Computed values

According to transition-state theory on optB88-vdW//r²SCAN+rVV10 (no better than guessing on published processes), the initial uptake of MoO2Cl2 after the inhibitor ethanol (100 Pa; a layer with a one-molecule gap in each cell wherever it stays) on clean Mo(110) versus hydroxylated monoclinic ZrO₂(1̄11) with bridging OH at 4.5 per nm² (precursor at 10 Pa) (remark: r2SCAN+rVV10 missed its lab check on sticking probabilities; first steps on ideal surfaces, not a film's selectivity; this approach missed its lab check on selectivity; uptake on Mo(110) is rough) has a decadic logarithm of the uptake rate ratio r(Mo(110))/r(ZrO₂) at 250 °C of 0.0.